{"compound": "Co2NiSi6", "space_group": "No. 164", "method": "LDA", "near-Fermi-level density of states (DOS, window half-width ≈ 0.4 eV) [states/eV per atom]": 0.227}
{"compound": "CrO4W", "space_group": "No. 113", "system": "neutral Li in an interstitial position, cell size N_atoms = 24", "method": "GGA-PBEsol", "remark": "doubtful: the average over energy may be far from the value at the Fermi level itself, and can even change the other way", "near-Fermi-level density of states (DOS, window half-width ≈ 0.4 eV) [states/eV per atom]": 0.233, "electron spin polarization in an energy window around EF [%]": 3.00}
{"compound": "AlCMnSc2", "space_group": "No. 123", "method": "revTPSS", "near-Fermi-level density of states (DOS, window half-width ≈ 0.4 eV) [states/eV per atom]": 0.393}
{"compound": "Co6MnPt", "space_group": "No. 123", "method": "PW91", "near-Fermi-level density of states (DOS, window half-width ≈ 0.4 eV) [states/eV per atom]": 1.537, "electron spin polarization in an energy window around EF [%]": -13.87, "maximum atom-resolved spin moment [μB]": 1.488}
{"compound": "R8 germanium", "system": "substitutional B (site 2 of 2), on 1 of 32 sublattice sites", "method": "GGA-PBEsol", "near-Fermi-level density of states (DOS, window half-width ≈ 0.4 eV) [states/eV per atom]": 0.141}
{"compound": "AgPdZn2", "space_group": "No. 10", "method": "GGA-PBEsol", "near-Fermi-level density of states (DOS, window half-width ≈ 0.4 eV) [states/eV per atom]": 0.288, "ΔH_mix relative to AgZn (R-3m) and PdZn (R-3m) [meV atom⁻¹]": -13.74}
{"compound": "NiSi4Ta3", "space_group": "No. 6", "method": "GGA-PBEsol", "near-Fermi-level density of states (DOS, window half-width ≈ 0.4 eV) [states/eV per atom]": 0.434}
{"compound": "Pd2AuInSn", "space_group": "P3m1", "system": "Fe substituting for Pd (next to 3 Au, 2 In, 3 Pd and 3 Sn), 1 in 12", "method": "WC", "near-Fermi-level density of states (DOS, window half-width ≈ 0.4 eV) [states/eV per atom]": 0.470, "electron spin polarization in an energy window around EF [%]": -12.75, "maximum atom-resolved spin moment [μB]": 2.378}